Q: What does r2SCAN give for BaCuGeSi2Sr (space group Fmmm, No. 69)?
A: The average Bader charge of Ba is 1.21 e, the average Bader charge of Sr is 1.40 e, the average Bader charge of Cu is -0.42 e, the average Bader charge of Ge is -0.92 e and the average Bader charge of Si is -0.63 e.

Task: estimate the r2SCAN result for FeGdNO (space group Pca21, No. 29).
Answer: average Bader charge of Gd 2.04 e, average Bader charge of Fe 0.90 e, average Bader charge of O -1.37 e and average Bader charge of N -1.57 e

Task: estimate the r2SCAN+U result for Hf2O9Sr3V (space group C2/m, No. 12).
Answer: average Bader charge of Sr 1.63 e, average Bader charge of Hf 2.66 e, average Bader charge of V 2.25 e and average Bader charge of O -1.39 e

Q: What does r2SCAN give for La5MgO16Re3 (space group P-1, No. 2)?
A: The average Bader charge of La is 2.20 e, the average Bader charge of Mg is 1.76 e, the average Bader charge of Re is 2.44 e and the average Bader charge of O is -1.25 e.

Task: estimate the r2SCAN+rVV10 result for EuInI3 (space group Cmcm).
Answer: average Bader charge of Eu 1.47 e, average Bader charge of In 0.67 e and average Bader charge of I -0.71 e

Q: What does r2SCAN+rVV10 give for MgMnGa4Se8 (space group C2)?
A: The average Bader charge of Mg is 1.64 e, the average Bader charge of Mn is 1.13 e, the average Bader charge of Ga is 1.08 e and the average Bader charge of Se is -0.88 e.

Q: What does r2SCAN+rVV10 give for Hf2InTe4 (space group P2/m, No. 10)?
A: The average Bader charge of In is 0.62 e, the average Bader charge of Hf is 1.73 e and the average Bader charge of Te is -1.02 e.

Q: What does r2SCAN give for CrPd4Pt (space group Pmmm, No. 47)?
A: The average Bader charge of Cr is 0.94 e, the average Bader charge of Pd is -0.19 e and the average Bader charge of Pt is -0.19 e.